Computed values

| Formula | Space group | Case | Method | Remark | Result |
|---|---|---|---|---|---|
| zircon-type HfO4Si | - | vacancy–Ti complex (VO–TiHf), charge +1, spin 1/2, about Cs symmetry, nucleus: Si with 4 O at 1.62 to 1.63 Å, 3.46 Å from the atom with the most spin | HSE | the isotropic part lacks core polarization | ²⁹Si a_iso -5.56 MHz; b(²⁹Si) (A∥ = a + 2b) -0.68 MHz |
| hydroxylated ZrO2 (monoclinic) (001), 7.5 bridging OH/nm^2 | - | reaction O-Hf(NMe2)3* + H2O → O-Hf(NMe2)2(OH)* + HNMe2 (co-reactant's ligand exchange; following O-H* + Hf(NMe2)4 → O-Hf(NMe2)3* + HNMe2; the grafted Hf is bonded to two O and one OH of the surface), A = 1.07 nm² per surface cell | r2SCAN+rVV10 | this method missed its lab check on barriers; the path ends above the lowest product, and the step's own rise may be far lower | energetic span of the reaction path, desorption included (largest rise from any state to a later one) 1.06 eV |
| a-GaZnO (Ga:Zn = 5:1) | - | O atom (neighbours Ga at 1.87 Å (which has 4 O), Ga at 1.95 Å (5 O), Ga at 1.98 Å (4 O); 2.55 Å from the defect) at an O vacancy holding one H (charge -1; as H on metal; the missing O was bonded to 3 Ga; nearest metals Ga at 1.6 Å, Ga at 1.7 Å, Ga at 2.2 Å, Ga at 3.2 Å and Ga at 3.3 Å) | HSE06 ΔSCF on r2SCAN geometries | not checked against measurements; a learned potential made the glass; metals trap two of the electrons; without the cell's charged background, about 0.2 eV higher per unit of positive charge | O 1s BE shift vs. mean O BE of the defect-free film -0.27 eV |
| initially unpassivated 4H-SiC(11-20) with 22.4 nm⁻² adsorbed O | - | removal of one surface atom as CO2(g), surface area of 1.07 nm² per cell | r2SCAN+rVV10 | not checked against measurements; a lower structure may exist; a rebuilt layer, which a real surface needn't reach; an upper bound | removal energy at the easiest site found, with any ligands taken from the surface 1.65 eV |
| trigonal Al3Ni2 | P-3m1, trigonal | vacancy-mediated Pt diffusion, substituting for Ni, as a complex with a vacant Ni site | PBEsol on r2SCAN geometries | not checked against measurements; activation energies built on it missed their lab check | migration energy in the (001) plane 2.64 eV; upper bound on the 3D migration barrier 2.94 eV; energy of the highest solute–vacancy exchange transition state above the lowest-energy solute–vacancy pair 2.64 eV |
| precursor complex in the gas-phase ligand metathesis of PtH(CH3)(CO)2 with AlH3 giving PtH2(CO)2 and AlH2(CH3) | - | S = 0 | ωB97M-V//ωB97X-D3(BJ) | not checked against measurements | 298 K enthalpy referenced to the isolated reactants -45.6 kJ mol⁻¹ |
| amorphous TiSi2O6 network | - | reaction Si-O + NH3 → Si-NH2 + H-O of one molecule with one Si-O bond, one typical bond, r = 1.63 Å, θ(Si–O–Si) = 126°, nearest neighbors of attacked Si: 4 O, of leaving O: 2 Si | r2SCAN on r2SCAN+rVV10 geometries | barely checked against measurements; a learned potential made the glass; other bonds change too; probably about 0.2 eV too low, to judge by coupled cluster on molecules; the search is unsure in glasses with a metal; counted from a lower form of the glass | relative TS energy ΔETS (w.r.t. the gas-phase reactant and guest-free glass) 1.96 eV |
| low-density amorphous SiO2 | - | reaction Si-O + NH3 → Si-NH2 + H-O of one molecule with one Si-O bond, one typical bond, r = 1.61 Å, θ(Si–O–Si) = 146°, nearest neighbors of attacked Si: 4 O, of leaving O: 2 Si | transition-state theory on r2SCAN+rVV10 | not checked against measurements; the glass is a bond-switching model; rough, as the saddle's unstable mode wasn't resolved; no tunnelling or back reaction | log₁₀ k_eff (effective rate per bond in s⁻¹, equilibrium with 1 bar gas, 400 °C) -8.0; log₁₀ k_eff (effective rate per bond in s⁻¹, equilibrium with 1 bar gas, 900 °C) -2.4 |
| anatase O2Ti | I41/amd, tetragonal | N incorporated on the O sublattice (NO), spin state with total moment 0 μB for defect charge +5 and 1 μB for defect charge +4 | DD-r2SCAN | it has rearranged away from the named sites; one charge is never the lowest (negative U); from an extrapolated curve; such barriers missed their lab check, and real ones can be far lower | Eb,n (classical, CC diagram, q = +5 before capture) 0.01 eV |
| bare, unpassivated (-111) surface of the monoclinic polymorph of HfO2 | - | S atom (bonded to H and C, and to Hf of the surface; donating an H bond to O) of intact adsorbed BuSH, adsorbate coverage of 0.76 per nm² | r2SCAN ΔSCF on r2SCAN+rVV10 geometries | its lab check passed, but had no case like this | S 2p3/2 core-level binding energy (CLBE, from the surface's pre-adsorption vacuum level, aligned to one measured peak) 168.41 eV |
| Si-Si bond oxidation in an aqueous medium with ClO⁻ as the oxidant (silicon represented by a SiH2F-SiH3 cluster) | - | 3 extra explicit H2O, [etchant] = 1 M, multistep oxidation pathway | PBE0-D3(BJ)/SMD//B3LYP-D4 | this method missed its lab check | G(reactant complex) − G(separated reactants) at 25 °C 38.6 kJ mol⁻¹; Gibbs free energy of the intermediate (adduct) relative to the separated reactants at 25 °C -3.5 kJ mol⁻¹; Gibbs energy of the second transition state relative to the separated reactants (Si-O forms, Si-Si breaks and O-Cl breaks, 25 °C) 16.9 kJ/mol; product-complex free energy at 25 °C, referenced to the free reactants -463.9 kJ mol⁻¹ |
| the reaction TiF4* → TiF3* + F* on Al-terminated Al3Ti(110) precovered with 7.1 CH3 per nm² | - | 1.4 nm² cell | optB88-vdW//rev-vdW-DF2 | the same calculation in rev-vdW-DF2 missed its lab check on clean surfaces' barriers; the layer has a lower arrangement that the search missed; counts from the reactant's rearranged layer; the top may be too high, as its layer is in a higher form than the reactant's; the search may have missed a lower arrangement of the layer; the layer is metastable | ETS relative to the gas-phase reactant -0.15 eV; transition-state energy relative to that on the clean surface, both referenced to the gas phase 1.30 eV |
| a single Cr adatom at an A step (with a square microfacet) of Rh(111) | - | - | transition-state theory on PBEsol | the same calculation in r2SCAN+rVV10 missed its lab check on barriers | adatom jump rate per path on the terrace at 25 °C 1.8e+09 s⁻¹; adatom jump rate per path on the terrace at 100 °C 8.2e+09 s⁻¹; adatom jump rate per path on the terrace at 250 °C 4.5e+10 s⁻¹; adatom jump rate per path on the terrace at 400 °C 1.2e+11 s⁻¹ |
| p(2×2)-O on Ru(0001) at a quarter monolayer in hcp hollows | - | band of the in-plane vibration of H bonded to three Ru (the lower in wavenumber of 2 such; 2 modes per cell) at the reacting site after the step H2 → H* + H* (H2 dissociates at a bond to H), in-plane cell area of 1.0 nm² | rev-vdW-DF2 | such values missed their lab check in r2SCAN+rVV10; the product may have lower forms | intensity-weighted band center in the harmonic approximation 703 1/cm |
| beta-Ga2O3 | - | Ti–Li complex (TiGa–LiGa), charge +1, spin 1, on the Ga site with 4 O at a mean 1.84 Å and the Ga site with 6 O at a mean 2.00 Å, about C1 symmetry, nucleus: Ga with 4 O at 1.82 to 1.89 Å, 1.89 Å from the atom with the most spin | r2SCAN on HSE06 geometries | the sign means little, as η is near 1 | ⁶⁹Ga nuclear quadrupole coupling eQV_zz/h 21.2 MHz |
| AlN | - | Ca–Ca complex (CaAl–CaAl), charge +1, spin 3/2, about C1 symmetry, nucleus: N with 3 Al at 1.90 to 1.95 Å and 1 Ca at 2.19 Å, 3.46 Å from the atom with the most spin | r2SCAN on HSE06 geometries | the ground state is unsure; in a test radical the isotropic part was over 25% off the all-electron value | isotropic hyperfine parameter A_iso of ¹⁴N 14.2 MHz; axial part b of the ¹⁴N hyperfine interaction (A∥ = a_iso + 2b) 11.2 MHz |
| amorphous In-Ga-Zn oxide (In:Ga:Zn = 1:4:1) | - | Zn atom (bonded to 4 O; 2.56 Å from the defect) at an O vacancy holding two H (charge +2; as one H on metal and a hydroxyl; the missing O was bonded to 2 Ga and 1 Zn; nearest metals Ga at 1.8 Å, Ga at 1.9 Å, Zn at 2.6 Å, Ga at 2.9 Å and Ga at 3.7 Å) | r²SCAN | not checked against measurements; a learned potential made the glass; without the cell's charged background, about 0.2 eV higher per unit of positive charge; with the core hole its sign may differ | Zn 1s binding energy shift in the initial-state approximation, relative to the Zn mean in the pristine film 0.57 eV; Zn 1s binding energy shift in the initial-state approximation, relative to the same atom without the defect 0.55 eV |
| a single Sn adatom on Au(100) | - | - | transition-state theory on RPBE with r2SCAN+rVV10's prefactor | the same calculation in r2SCAN+rVV10 missed its lab check on barriers | per-path rate constant for hopping in the lowest-barrier direction at 25 °C 40 s⁻¹; per-path rate constant for hopping in the lowest-barrier direction at 100 °C 5800 s⁻¹; per-path rate constant for hopping in the lowest-barrier direction at 250 °C 1.7e+06 s⁻¹; per-path rate constant for hopping in the lowest-barrier direction at 400 °C 3.9e+07 s⁻¹ |
| surface reaction BH2N(C(CH3)(NCH3))(CH3)(ads) → Me-amd(ads) + BH2(ads) on Co(0001) | - | Me-amd: N,N'-dimethylacetamidinate | rev-vdW-DF2 | this method missed its lab check | ETS relative to the gas-phase reactant -1.52 eV |
| amorphous In-Zn oxide (In:Zn = 2:1) | - | O atom (bonded to 1 In and 3 Zn; 2.87 Å from the defect) at interstitial H (charge -1; as a hydroxyl; nearest metals Zn at 2.5 Å, Zn at 2.6 Å, Zn at 2.6 Å, In at 2.7 Å and In at 2.8 Å) | HSE06 on r2SCAN geometries | such values missed their lab check; a learned potential made the glass; it may ionize in a larger cell; metals trap two of the electrons, and in HSE06 such forms are almost never as stable as charge +1 | ¹⁷O C_Q -2.27 MHz |
| WSSe/WSSe bilayer whose lower layer has its S side up and upper layer its S side down (Se-W-S then S-W-Se from the bottom), sliding from AbA BcB to AbA CaC | - | with +2% biaxial strain applied, stacking notation starts at the bottom, capitals mark anions | r2SCAN+rVV10 | not checked against measurements | lattice constant (fixed at the monolayer value under this strain) 3.301 angstrom; absolute electrostatic potential step across an isolated WSSe layer on this lattice 0.696 V; change in the electrostatic potential discontinuity, top-side minus bottom-side vacuum 138.4 mV; switchable P_2D (half the absolute change in vertical dipole per area) 0.613 pC/m; layer-layer binding energy 21.13 meV Å⁻²; activation energy for interlayer sliding 16.33 meV per unit cell |
| rhombohedral GaInO4Zn | R3m, rhombohedral | site disorder neglected | HSE06 (partly with r2SCAN force constants) + Boltzmann transport (3- and 4-phonon and isotope scattering) | not checked against measurements; the real, disordered material conducts heat much less well | lattice thermal conductivity along the c axis at room temperature 17.8 W/m·K |
| gaseous CrO2(OiPr)2 | - | name: diisopropoxodioxochromium | B2GP-PLYP-D3(BJ)//ωB97X-D3(BJ) | not checked against measurements; the double hybrid and the other functionals disagree | E(neutral) − E(anion) with both at the neutral equilibrium geometry 0.36 eV |
| cubic Y2O3 | Ia-3 | Cl on O's site, charge 0, spin 1/2, about C1 symmetry, nucleus: Y with 5 O at 2.18 to 2.44 Å and 1 Cl at 2.64 Å, with the most spin | DD-PBE0 on HSE06 geometries | - | Voronoi atomic spin population ρ 0.269 electrons |